Simulation summary

We ran r2SCAN+D3(BJ) on NbSn4S6Se4 (space group P3m1) and found that its formation energy per atom is -0.62 eV per atom.
When TiTaGe (space group P4/nmm) is calculated with LDA (remark: doubtful: it includes the strain energy of another functional's geometry), the formation energy per atom is -0.48 eV per atom.
When Ga3Al2N2As3 (space group Cm) is calculated with HSE06 (remark: doubtful: it includes the strain energy of another functional's geometry), the formation energy per atom is -0.45 eV per atom.
When TiMoGe2Si2 (space group F222) is calculated with PBEsol, the formation energy per atom is -0.45 eV per atom.
When Ta3TeSe5 (space group Cm) is calculated with r2SCAN (remark: doubtful: it includes the strain energy of another functional's geometry), the formation energy per atom is -0.83 eV per atom.
When Ag4ZrTe4 (space group I-42m) is calculated with r2SCAN, the formation energy per atom is -0.42 eV per atom.
When InSiGe2C3N (space group Pm) is calculated with RPA@r2SCAN, the formation energy per atom is 0.11 eV per atom.
We ran rVV10 on PSiF7 (space group P-1) and found that its formation energy per atom is -2.45 eV per atom.
When Ag12In3Au (space group Fmm2) is calculated with r2SCAN, the formation energy per atom is -0.05 eV per atom.
When Ti2FePt (space group P4/mmm) is calculated with SevenNet-l3i5 (machine-learned potential) (remark: doubtful: it relaxed to a cell whose proportions differ from the given one's by over 8%), the formation energy per atom is -0.68 eV per atom.
We ran PET-OMAD-S (machine-learned potential) on LaY3Si4 (space group Cm) (Cm atomic arrangement with 44% mixed pairs) and found that its formation energy per atom is -0.85 eV per atom.
We ran r2SCAN on MgSn2Se3 (space group C2/c) and found that its formation energy per atom is -0.71 eV per atom.
When MgP2 (space group Cmce) is calculated with PBEsol, the formation energy per atom is -0.40 eV per atom.
When Ti3GaC (space group Pm-3m) is calculated with PBEsol, the formation energy per atom is -0.70 eV per atom.
When Hg8Te3Se5 (space group Cm) is calculated with HSE06 (remark: doubtful: it includes the strain energy of another functional's geometry), the formation energy per atom is -0.20 eV per atom.
We ran PBEsol on Ge2Te (space group C2/m) and found that its formation energy per atom is 0.09 eV per atom.